First-principles data

* ordered Sb$_{2}$Te$_{0.5}$Se$_{0.5}$ (No. 164): r2SCAN+D3(BJ) heat of formation -0.07 eV per atom
* Bi2Sb2P3I3 (Cm): optB86b-vdW (remark: doubtful: it includes the strain energy of another functional's geometry) heat of formation 0.01 eV per atom
* Ca$_{2}$SbF (No. 166): DFT-LDA (remark: doubtful: it includes the strain energy of another functional's geometry) heat of formation -1.83 eV per atom
* ordered HgSe$_{0.5}$Te$_{0.5}$ (No. 156): MACE-MPA-0 (machine-learned potential) heat of formation -0.19 eV per atom
* Na$_{6}$ZnSb$_{2}$ (No. 12): r2SCAN meta-GGA heat of formation -0.35 eV per atom
* cubic aluminum arsenide: DFT (PBE) heat of formation -0.49 eV per atom [experimental value: formation enthalpy = -116.3 kJ/mol, or -0.6027 eV/atom (zincblende, 300 K)]
* Hg$_{3}$Pb$_{2}$SiCl$_{18}$, 2D sheet: r2SCAN meta-GGA heat of formation -0.84 eV per atom
* HfZrTiN$_{3}$ (No. 12): r2SCAN meta-GGA heat of formation -1.89 eV per atom